Computed values

ZrIrNiSn (R3m), -1.2% axial strain in the [11-20] direction by PBEsol (remark: doubtful: the cells may differ in a second way, such as a distortion that only some of them made, so their differences needn't come from the stated change) → d_min(Zr–first shell) 2.629 Å
Y2Zn2Tl (P4/mbm) by PBEsol → minimum optical phonon frequency ω_min at the Γ point (imaginary modes negative) 37.88 1/cm
Ba2MnP2O8 (C2/m), (001) biaxial strain, ε = -1.6% by PBEsol → electron effective mass 1.77 m_e
TiAlMo12 (P2/m), at 3 GPa by r2SCAN → atomic volume 15 Å3/atom
InGa2Sc3N6 (Amm2) by PET-OMat-S (machine-learned potential) → atomic volume 13 Å3/atom
Ge6Se5Te (C2/m), +1.5% axial strain in the [100] direction by r2SCAN → strain energy Es 1.000 meV per atom, uniaxial stress (+ tensile, − compressive) 0.972 GPa
Y3Sc3RhPbSi (P-6), (0001) biaxial strain, ε = -3.6% by AM05 (remark: doubtful: the average over energy may be far from the value at the Fermi level itself, and can even change the other way) → DOS near EF (about ±0.2 eV) 1.061 states/eV per atom
ScPt5Sb (P4/mmm), +1.2% uniaxial strain along [100] by r2SCAN → atomic volume 17 Å3/atom